Crystal; Space group; Method; Average volume per atom [Å³/atom]
ordered Ga₀.₂₅Al₀.₇₅P₀.₇₅As₀.₂₅; Pm; LDA; 21